We ran PET-MAD-S 1.6 (machine-learned potential) on InAl3P2Sb2 (space group Cm, no. 8) and found that its longitudinal sound velocity vl (polycrystalline) is 5.069 km s⁻¹, its transverse wave speed cT in a polycrystalline solid is 2.827 km s⁻¹ and its θD^el is 316.5 K.